{"formula": "first intermediate in the aqueous cleavage of the Si-Ge bond of SiH2(OH)-GeH3 (a cluster model of SiGe) by F⁻", "case": "3 further explicit waters, etchant at 1 mol/L, associative path; at this point: adduct", "xc": "B3LYP-D4/C-PCM", "Si–Ge distance to the leaving group [Å]": 2.408, "length of the new Si-F bond [Å]": 1.867, "angle between the newly formed bond and the leaving-group bond [°]": 86}
{"formula": "first intermediate in the aqueous cleavage of the Si-Ge bond of Si(GeH3)3-GeH3 (a cluster model of SiGe) by F⁻", "case": "3 further explicit waters, etchant at 1 mol/L, associative path; at this point: adduct", "xc": "B3LYP-D4/C-PCM", "Si–Ge distance to the leaving group [Å]": 2.395, "length of the new Si-F bond [Å]": 1.866, "angle between the newly formed bond and the leaving-group bond [°]": 91}
{"formula": "second TS in the Si-Ge bond-breaking reaction of the SiGe model cluster Si(OH)3-GeH3 with HF2⁻(aq)", "case": "3 further explicit waters, etchant at 1 mol/L, associative path; at this point: Si-Ge breaks and H transfer", "xc": "B3LYP-D4/C-PCM", "Si–Ge distance to the leaving group [Å]": 3.074, "imaginary frequency (absolute value) [cm^-1]": 110}
{"formula": "transition state 1 of the Si(GeH3)(OH)2-GeH3 + NH2O⁻ reaction in water (Si–Ge scission, cluster model of SiGe)", "case": "3 further explicit waters, etchant at 1 mol/L, associative path; at this point: Si-O forms and H transfer", "xc": "B3LYP-D4/C-PCM", "Si–Ge distance to the leaving group [Å]": 2.392, "imaginary frequency (absolute value) [cm^-1]": 85, "d(Si–O) of the forming bond [Å]": 2.474, "angle θ between the incipient bond and the bond to the leaving group (LG) [°]": 80}
{"formula": "the second transition state in the aqueous oxidation of the Si-Ge bond of SiF3-GeH3 (a cluster model of SiGe) by peracetic acid", "case": "3 further explicit waters, etchant at 1 mol/L, multistep oxidation; at this point: Ge-O forms, Si-Ge breaks, O-O breaks and H transfer", "xc": "B3LYP-D4/C-PCM", "Si–Ge distance to the leaving group [Å]": 2.481, "imaginary frequency (absolute value) [cm^-1]": 456}
{"formula": "the first transition state in the aqueous oxidation of the Si-Ge bond of Si(SiH3)2(OH)-GeH3 (a cluster model of SiGe) by peracetic acid", "case": "3 further explicit waters, etchant at 1 mol/L, multistep oxidation; at this point: Si-O forms and 2 H transfers", "xc": "B3LYP-D4/C-PCM", "Si–Ge distance to the leaving group [Å]": 2.467, "imaginary frequency (absolute value) [cm^-1]": 77, "d(Si–O) of the forming bond [Å]": 2.188, "angle θ between the incipient bond and the bond to the leaving group (LG) [°]": 174}
{"formula": "the third transition state in the aqueous cleavage of the Si-Ge bond of Si(SiH3)2(OH)-GeH3 (a cluster model of SiGe) by F⁻", "case": "3 further explicit waters, etchant at 1 mol/L, associative path; at this point: H transfer", "xc": "B3LYP-D4/C-PCM", "Si–Ge distance to the leaving group [Å]": 4.062, "imaginary frequency (absolute value) [cm^-1]": 1244}
{"formula": "the second transition state in the aqueous cleavage of the Si-Ge bond of SiH2(OH)-Ge(GeH3)3 (a cluster model of SiGe) by F⁻", "case": "3 further explicit waters, etchant at 1 mol/L, associative path; at this point: Si-Ge breaks", "xc": "B3LYP-D4/C-PCM", "Si–Ge distance to the leaving group [Å]": 2.754, "imaginary frequency (absolute value) [cm^-1]": 62}